{"compound": "SiC", "space_group": "P6_3mc", "system": "Li interstitial at the C-core 90° basal Shockley partial dislocation, 4H polytype, Burgers vector 1/3⟨1-100⟩, line along ⟨11-20⟩, glide plane (0001), core structure: glide set, with the single-period reconstruction, one defect per 12.3 Å of line", "method": "HSE06 on r2SCAN geometries", "remark": "the same calculation in r2SCAN missed its lab check in Si; the clean core has a lower form, which was corrected for", "binding energy to the dislocation (positive = attractive) at a Fermi level 0.51 eV above the VBM [eV]": 0.83, "binding energy to the dislocation (positive = attractive) at a Fermi level 2.61 eV above the VBM [eV]": 1.85}